DFT results

We ran r2SCAN+D3(BJ) on In3Ga4P6As in #160 (+3% biaxial strain in the (0001) plane, other dimensions held) and found that its energy relative to the unstrained cell is 22.26 meV/atom and its mean in-plane stress, positive in tension is 4.909 GPa.

When Ti3Au in #123 (+2% biaxial strain in the (001) plane, other dimensions held) is calculated with PET-OMAD-S (machine-learned potential), the energy relative to the unstrained cell is 9.192 meV/atom and the mean in-plane stress, positive in tension is 4.320 GPa.

When GeBi2Te4 in R-3m (-1.5% uniaxial strain along [0001]) is calculated with r2SCAN+rVV10, the energy relative to the unstrained cell is 0.732 meV/atom and the uniaxial stress, positive in tension is -0.482 GPa.

We ran MACE-MPA-0 (machine-learned potential) on CaIn2SnO6 in #146 (+0.75% biaxial strain in the (10-10) plane) and found that its energy relative to the unstrained cell is 0.980 meV/atom and its mean in-plane stress, positive in tension is 1.540 GPa.

When beta-gallium oxide in #12 (+1% uniaxial strain along [010]) is calculated with WC, the energy relative to the unstrained cell is 0.884 meV/atom and the uniaxial stress, positive in tension is 2.579 GPa.

We ran DFT (LDA) on In2Ga2BAs5 in #119 (+1.5% uniaxial strain along [110]) and found that its energy relative to the unstrained cell is 1.110 meV/atom and its uniaxial stress, positive in tension is 1.089 GPa.

We ran HSE03 on τ-manganese aluminum in #123 (-1.6% biaxial strain in the (110) plane) (remark: doubtful) and found that its energy relative to the unstrained cell is 5.017 meV/atom and its mean in-plane stress, positive in tension is -3.299 GPa.

We ran MACE-MPA-0 (machine-learned potential) on cesium lead bromide in #140 (+1.6% biaxial strain in the (110) plane, other dimensions held) and found that its energy relative to the unstrained cell is 3.109 meV/atom and its mean in-plane stress, positive in tension is 0.711 GPa.

When Pb5SnS5Se in #156 (+1.2% biaxial strain in the (0001) plane) is calculated with DFT (LDA), the energy relative to the unstrained cell is 1.960 meV/atom and the mean in-plane stress, positive in tension is 1.008 GPa.

We ran DFT-r2SCAN on NbP2 in C2/m (+0.5% biaxial strain in the (001) plane) and found that its energy relative to the unstrained cell is 0.759 meV/atom and its mean in-plane stress, positive in tension is 1.525 GPa.

We ran MS0 on CsRb2At3 in #164 (+0.5% biaxial strain in the (0001) plane) and found that its energy relative to the unstrained cell is 0.078 meV/atom and its mean in-plane stress, positive in tension is 0.052 GPa.

When PtAu3 in #12 (-1.2% biaxial strain in the (001) plane) is calculated with EAM (force field), the energy relative to the unstrained cell is 1.934 meV/atom and the mean in-plane stress, positive in tension is -1.631 GPa.

We ran PET-OMAD-S (machine-learned potential) on GaAl3AsSb3 in #156 (+1.2% uniaxial strain along [0001]) and found that its energy relative to the unstrained cell is 1.263 meV/atom and its uniaxial stress, positive in tension is 1.225 GPa.

We ran DFT-r2SCAN on β-mercury sulfide (+3% biaxial strain in the (001) plane) and found that its energy relative to the unstrained cell is 5.148 meV/atom and its mean in-plane stress, positive in tension is 1.063 GPa.

When SnPbGe2Si8 in #1 (+2.4% biaxial strain in the (010) plane) is calculated with DFT-PBEsol, the energy relative to the unstrained cell is 12.26 meV/atom and the mean in-plane stress, positive in tension is 3.421 GPa.

We ran DFT-r2SCAN on RbLiCdO2 in #12 (+1% biaxial strain in the (001) plane) and found that its energy relative to the unstrained cell is 1.083 meV/atom and its mean in-plane stress, positive in tension is 1.052 GPa.

We ran DFT-PBEsol on CsAg2RhF6 in #148 (+1.6% uniaxial strain along [11-20], other dimensions held) and found that its energy relative to the unstrained cell is 0.930 meV/atom and its uniaxial stress, positive in tension is 1.055 GPa.

When 2H-tungsten diselenide (-1.5% uniaxial strain along [11-20]) is calculated with rev-vdW-DF2, the energy relative to the unstrained cell is 2.828 meV/atom and the uniaxial stress, positive in tension is -2.920 GPa.